## In2Te3, nanosheet, +2.25% in-plane biaxial strain
revPBE results
electron work function: 5.17 eV

## PbGeSi14 (space group P-42m), +1.6% uniaxial strain along [001]
GGA-PBE results
a-axis length: 5.554 Å
c-axis lattice parameter: 11.33 Å
crystallographic density Dx: 3.196 g cm⁻³
average nearest-neighbor distance: 2.406 Å
shortest Si–X distance (X in the first shell): 2.384 Å
largest Si–ligand distance in the first coordination shell: 2.603 Å

## TiMo2WTe8 (space group Pmm2, #25), -1.5% equibiaxial strain in (010)
rev-vdW-DF2 results
D(E) averaged from about 0.4 eV below to about 0.4 eV above EF: 0.446 states/eV per atom
strain energy: 4.854 meV/atom
average in-plane stress (tensile positive): -1.966 GPa

## Ni4TiGeO8 (space group F-43m)
PET-OMat-S (machine-learned potential) results
atomic volume: 10.5 Å³ per atom

## KRbAu2 (space group Fm-3m), -0.8% biaxial strain in the (001) plane
GGA-PBE results
crystallographic density Dx: 6.252 g cm⁻³
average nearest-neighbor distance: 3.550 Å
shortest K–X distance (X in the first shell): 3.550 Å
largest K–ligand distance in the first coordination shell: 3.550 Å
relative change in the (001) interplanar spacing: 0.571 %

## α-cristobalite SiO2 (space group P4_12_12, #92), under 6 GPa pressure
PET-OMat-S (machine-learned potential) results
wavenumber of the lowest-lying optical phonon at the Brillouin zone centre (negative if imaginary): 74.99 cm⁻¹

## Ga2B2N3As (space group P-6m2, #187)
r²SCAN results
directionally averaged hole effective mass (harmonic mean): 0.214 m_0

## β-quartz GeO2, under 3 GPa pressure
LDA results
volumetric change: -3.312 %